zircon (ZrSiO4)
functional: HSE06
calculated band gap: 6.5 eV
lab value: band gap = 6.5 eV (body-centred tetragonal, approximate)

monoclinic Ni6PdCo2 (space group C2/m, monoclinic)
functional: r2SCAN+rVV10
density of states within about 0.2 eV of the Fermi level: 1.010 states/eV per atom
spin polarisation near the Fermi level: -74.64 %
largest spin moment on one atom: 2.027 μB

Cd2Sn2SeS3 (space group I4/mmm)
functional: PBEsol
density of states within about 0.2 eV of the Fermi level: 0.191 states/eV per atom

monoclinic Ti6C5Se (space group C2/m, monoclinic)
functional: GFN1-xTB (tight binding)
volume: 11 Å³/atom

Mg2Nb2Sc (space group I4/mmm)
functional: r2SCAN
elastic constant C11: 149.6 GPa
elastic constant C12: 29.95 GPa
elastic constant C13: 57.57 GPa
elastic constant C33: 136.6 GPa
elastic constant C44: 47.87 GPa

orthorhombic Al6PSb5 (space group Pmmm, orthorhombic), under an applied pressure of 6 GPa
functional: PBEsol
calculated band gap: 0.0 eV

monoclinic In2MgSe2S2 (space group C2, monoclinic)
functional: mTASK
hole mass (harmonic mean over directions): 0.701 m_e

monoclinic FeLiBr2I2 (space group C2, monoclinic)
functional: r2SCAN+rVV10
remark: doubtful: it includes the strain energy of another functional's geometry
formation energy: -1.1 eV/atom

tetragonal Ni5Mn4 (space group I4/mmm, tetragonal), +1.5% (001) biaxial strain
functional: r2SCAN
remark: not the ground state; doubtful
volume: 12 Å³/atom

trigonal Fe3SrBa2O9 (space group P-3m1, trigonal), +1.5% [11-20]/[1-100] shear strain
functional: r2SCAN+rVV10
remark: doubtful: the cells may differ in a second way, such as a distortion that only some of them made, so their differences needn't come from the stated change
density of states within about 0.4 eV of the Fermi level: 0.143 states/eV per atom
spin polarisation near the Fermi level: 35.30 %
largest spin moment on one atom: 3.338 μB

trigonal Mo5WN3 (space group P3m1, trigonal), +3% (0001) biaxial strain
functional: HSE06
volume: 12 Å³/atom

orthorhombic ordered SnS0.75Se0.25 (space group Pmm2, orthorhombic)
functional: rev-vdW-DF2
formation energy: -0.5 eV/atom

tetragonal Al5RhTa (space group P4/mmm, tetragonal)
functional: r2SCAN
volume: 16 Å³/atom

hexagonal YGe (space group P6_3/mmc, hexagonal), input structure: wurtzite (B4)
functional: PET-OMAD-S (machine-learned potential)
energy relative to the Cmcm structure: 672.7 meV/atom

NiSn2 (space group Fmmm)
functional: SevenNet-0 (machine-learned potential)
shear modulus (Hill average): 12.56 GPa
Young's modulus (Hill average): 36.20 GPa
elastic constant C11: 127.1 GPa
elastic constant C12: 91.86 GPa
elastic constant C13: 89.47 GPa
elastic constant C33: 128.1 GPa

PdSnBiSb (space group Pm)
functional: PBEsol
volume: 31 Å³/atom